First-principles data

[PBEsol] Zn4InPbSi2As8 (space group Amm2, orthorhombic), under uniaxial strain of +2% in the [010] direction: density of states within about 0.4 eV of the Fermi level = 0.310 states/eV per atom, energy relative to the unstrained cell = 1.678 meV/atom, uniaxial stress, positive in tension = 1.423 GPa
[rev-vdW-DF2] HfZr2S5Te (space group P1, triclinic), -2% equibiaxial strain in (001): calculated band gap = 0.26 eV